Task: estimate the r2SCAN+rVV10 with HSE06 band edges result for a F-for-Te substitution (FTe) in CdZnTe₂ in Cm, monoclinic (site 2a: 0.68 0 0.53).
Answer: zero-phonon energy for electron capture at a centre of charge 0 1.28 eV, reorganisation energy λ for electron capture by a centre of charge 0 0.98 eV, mean phonon energy Eph for capture of an electron by the 0 charge state 10 meV, Huang–Rhys factor S (lower bound, electron capture, q = 0) 97.0 and classical nonradiative multiphonon (NMP) barrier for electron capture in charge state 0 0.02 eV

Task: estimate the hybrid DFT (HSE06) result for the S–F complex (S_O–Fᵢ) in monoclinic HfO₂ (remark: S_O–F_i(+5) can rearrange into a lower defect; the host may rearrange around S_O–F_i(+5); S_O–F_i(+5) may not be converged; S_O–F_i can rearrange into a lower defect).
Answer: defect magnetic moment μ in the q = +5 state 0 μ_B